DFT results

Within r2SCAN, the (11-20) surface of Ta2NbCN2 [P3m1] (4.4 Å film) is found to have a workfunction of 4.2 eV. The (10-10) facet of Ag3Au3Ga [P6_3/m, no. 176] (13.1 Å thick) was studied in PBEsol, where its workfunction equals 4.7 eV. A (110)-oriented film of Au3SbSn2 (ca. 13 Å thick, in the ordered crystal's own setting) was studied in MS-B86bl, where its workfunction equals 4.3 eV. The (100) facet of AuLa2Rh2 [P4/mbm, no. 127] (7.4 Å thick) was studied in PBEsol, where its workfunction equals 2.7 eV. A (110)-oriented film of Au2InTh (≈12 Å thick, Au → Pd substitution at the outermost Au sites) was studied in HSEsol, where its workfunction equals 3.4 eV. Within r2SCAN, the (100) facet of CoNi3 [Imm2, no. 44] (4.9 Å thick) is found to have a workfunction of 4.3 eV. The (11-20) surface of TiAuAl [P63/mmc] (8.8 Å film) was studied in PBEsol, where its workfunction equals 4.7 eV. Within LDA, a (101) film of Fe3Pt2Pd (about 10 Å thick ({301} on the underlying tetragonal axes)) is found to have a workfunction of 4.7 eV. A (001)-oriented film of Ag3Au4In2 (~8 Å thick, indexed on the ordered crystal's axes, outermost Ag replaced by Cu) was studied in SG4 (remark: doubtful), where its workfunction equals 4.1 eV. The (100) surface of HfPt7 [I4/mmm] (9.9 Å film) was studied in vdW-DF3-opt2, where its workfunction equals 5.4 eV. A 2D slab of Mn2SSe2 [R-3m, no. 166] (number of layers: 2) was studied in HSEsol (remark: doubtful: this k-mesh is coarse for a metal), where its workfunction equals 5.9 eV. A (001)-oriented film of CaIn2Ni (≈8 Å thick, In → Cd substitution at the outermost In sites) was studied in r2SCAN, where its workfunction equals 3.9 eV. A (100)-oriented film of Al3IrLa (approximately 9 Å thick) was studied in HSE06, where its workfunction equals 3.8 eV. Within r2SCAN, the (100) facet of Pd3Ta [Pmmn, no. 59] (11.3 Å thick) is found to have a workfunction of 4.8 eV. The (100) facet of P2RhRuSr [I-4m2, no. 119] (5.9 Å thick) was studied in r2SCAN, where its workfunction equals 4.1 eV. The (010) facet of Cu2La2O5 [Pbam, no. 55] (5.2 Å thick) was studied in TM (remark: doubtful), where its workfunction equals 4.0 eV.